Calculated properties

SCAN run on ordered In0.4Ga0.2Al0.4As in Cm (remark: doubtful: it includes the strain energy of another functional's geometry) finished: heat of formation = -0.43 eV/atom
PBE run on VO2 (vanadium dioxide) in I4/m, external pressure of 10 GPa finished: maximum spin magnetic moment on a single atom = 0.755 μB
PBE run on zinc blende tantalum nitride (remark: doubtful: it includes the strain energy of another functional's geometry) finished: relative total energy (P-62m phase taken as zero) = 493.9 meV atom⁻¹
PBEsol run on Fe-Pt-Pd compound Fe7Pt8Pd in Cmmm finished: heat of formation = -0.19 eV/atom
PBEsol run on Mn-Fe-Sn compound Mn3Fe3Sn2 in P-6m2, biaxially strained by +1% in the (0001) plane finished: strain perpendicular to the (0001) plane = -0.649 %
TPSS run on ordered ZnS0.375Se0.625 in R3m finished: theoretical energy gap = 1.57 eV
LDA run on GeSe (germanium selenide), freestanding sheet, uniaxial ε = +1.6% along the shortest lattice translation finished: theoretical energy gap = 0.87 eV
MACE-MPA-0 (machine-learned potential) run on RuAs2 (ruthenium diarsenide) in Pnnm, cell parameters taken from RuP2 finished: lowest zone-center optical phonon frequency (negative if imaginary) = 120.4 cm-1
LDA run on Ga2B2N3As in Pmm2, external pressure of 8 GPa finished: theoretical minimum vertical band gap = 0.943 eV
PBE+D3(BJ) run on Sn2S3Se in Cm, +2.4% biaxial strain in the (100) plane finished: a-axis length = 23.94 Å, b lattice parameter = 3.801 Å, cell length c = 6.574 Å, density = 4.764 g cm⁻³, ⟨d_NN⟩ = 2.630 Å, shortest Sn nearest-neighbour distance = 2.597 Å
PET-OMAD-S (machine-learned potential) run on NbSSe, sheet finished: mean 2D Young's modulus = 61.80 N/m
r2SCAN run on ZnSiPAs in R3m finished: theoretical energy gap = 0.00 eV
LDA run on Ag3SBr (silver sulfide bromide) in Fmm2 finished: theoretical minimum vertical band gap = 0.947 eV
PBEsol run on lanthanum palladium germanide (LaPd2Ge2) in I4/mmm, uniaxial strain ∥ [100]: +3%, transverse dimensions constant finished: DOS within ~0.2 eV of E_F = 0.568 states/eV per atom, E_strained − E_unstrained = 8.405 meV atom⁻¹, uniaxial normal stress (compression negative) = 4.881 GPa
r²SCAN+rVV10 run on Sc2GeSiO7 in Cm, biaxially strained by +2.4% in the (010) plane finished: theoretical minimum vertical band gap = 5.049 eV
PBE run on BaNiSTe in Pmm2 finished: DOS within ~0.2 eV of E_F = 0.590 states/eV per atom
GFN1-xTB (tight binding) run on vanadium tantalum titanium carbide (V2TaTiC4) in P2/c, ε_biax = +1.5% in the (100) plane, all other strains zero (remark: doubtful: it relaxed to a cell whose proportions differ from the given one's by over 8%) finished: E_strained − E_unstrained = 8.489 meV atom⁻¹, average in-plane normal stress (+ tensile, − compressive) = 9.907 GPa
PBE+D3(BJ) run on ordered Hf0.5Zr0.5F4 in P2 (remark: doubtful) finished: effective mass of electrons = 4.85 m_0
r2SCAN run on strontium titanium ruthenium oxide (Sr2TiRuO6) in P4/mmm, biaxially strained by +1.2% in the (100) plane finished: DOS within ~0.2 eV of E_F = 0.133 states/eV per atom, spin polarization near the Fermi level = -86.05 %, maximum spin magnetic moment on a single atom = 1.432 μB, E_strained − E_unstrained = 3.811 meV atom⁻¹, average in-plane normal stress (+ tensile, − compressive) = 4.548 GPa
LDA run on ordered Mg0.5Zn0.5F2 in Cmmm, uniaxially strained by -0.8% along [010] finished: mean atomic volume = 10.6 Å³/atom
PBEsol run on HfTiV2O8 in Pm, -1% biaxial strain in the (001) plane finished: DOS within ~0.4 eV of E_F = 0.223 states/eV per atom, spin polarization near the Fermi level = 76.28 %, maximum spin magnetic moment on a single atom = 1.020 μB
PBEsol run on ordered KCl0.8I0.2 in R-3m, external pressure of 2 GPa finished: lowest zone-center optical phonon frequency (negative if imaginary) = 46.27 cm-1, average high-frequency dielectric constant = 2.658, long-wavelength refractive index n_∞ averaged over polarisation directions = 1.630, birefringence (n_e − n_o) = -0.017
PET-OMat-S (machine-learned potential) run on titanium niobium carbide (Ti3Nb5C4) in P3m1 (remark: without LO-TO splitting) finished: highest Γ-point phonon frequency = 646 cm-1
PBE run on Li-Ag compound LiAg2 in P2/m, uniaxial strain ∥ [010]: +1.5%, transverse dimensions constant finished: DOS within ~0.2 eV of E_F = 0.256 states/eV per atom
PBE run on Sn2GePb5 in Pmm2 finished: K_0 = 29 GPa
PBEsol run on zirconium niobium carbide (ZrNbC2) in R-3m finished: mean atomic volume = 11.8 Å³/atom
LDA run on lanthanum yttrium scandium oxide (La2Y2Sc2O9) in P3m1 finished: effective mass of electrons = 1.56 m_0
r²SCAN+rVV10 run on ruthenium germanide (Ru3Ge2) in P-6m2 finished: theoretical energy gap = 0.00 eV
HSE06 run on ordered AlAs0.125P0.125Sb0.75 in Amm2 finished: theoretical energy gap = 1.39 eV
r2SCAN run on ruthenium cobalt nickel silicide (RuCo2NiSi8) in Pmmm, ε_biax = +1.5% in the (001) plane, all other strains zero (remark: doubtful) finished: E_strained − E_unstrained = 7.373 meV atom⁻¹
SevenNet-0 (machine-learned potential) run on Ru2AsS in Pmm2 (remark: doubtful: it relaxed to a cell whose proportions differ from the given one's by over 8%) finished: lowest zone-center optical phonon frequency (negative if imaginary) = -58.96 cm-1
HSE06@PBE run on Na2Si2Se5 in Cmcm, biaxially strained by -0.75% in the (100) plane finished: theoretical minimum vertical band gap = 3.544 eV